First-principles data

1. trigonal Ta2N [P-31m, trigonal], vacancy-mediated migration of Sn, replacing tantalum, with a tantalum-site vacancy as its partner: RPBE on r2SCAN geometries (remark: not checked against measurements; activation energies built on it missed their lab check) migration barrier (within the (001) plane) 3.97 eV, upper bound on the migration barrier (in all three dimensions) 4.38 eV, top of the highest hop in which the guest moves (above the lowest guest-vacancy pair) 1.07 eV
2. Rh(CH2CHCH2)(CO)2 + O → Rh(CH2CHCH2)(CO) + CO2 reaction with all species adsorbed on Rh(211): rev-vdW-DF2 (remark: this method missed its lab check; the saddle is only one stage's, and another may be higher; DFT didn't follow the whole path) activation barrier from the separately adsorbed reactants 1.48 eV
3. gaseous WF5, p = 10 Pa, p(N2) = 100 Pa: unimolecular rate theory on ωB97M-V//PBE0-D3(BJ) (remark: this method missed its lab check on main-group rates) log10 of an upper bound on the total one-step unimolecular decomposition rate in s⁻¹ (100 °C) -46.0, log10 of an upper bound on the total one-step unimolecular decomposition rate in s⁻¹ (200 °C) -32.9, log10 of an upper bound on the total one-step unimolecular decomposition rate in s⁻¹ (300 °C) -24.3, log10 of an upper bound on the total one-step unimolecular decomposition rate in s⁻¹ (400 °C) -18.3
4. orthorhombic K2Au3 [Immm, orthorhombic], r2SCAN-relaxed structure, a < b < c: hybrid DFT (HSE06) ballistic conductance per area (across the (001) plane) 0.134 ×10¹⁵ S/m², ballistic conductance per area (across the (100) plane) 0.290 ×10¹⁵ S/m², ballistic conductance per area (across the (010) plane) 0.304 ×10¹⁵ S/m², ballistic conductance per area (across the (110) plane) 0.339 ×10¹⁵ S/m², ballistic conductance per area (across the (101) plane) 0.280 ×10¹⁵ S/m², ballistic conductance per area (across the (011) plane) 0.284 ×10¹⁵ S/m²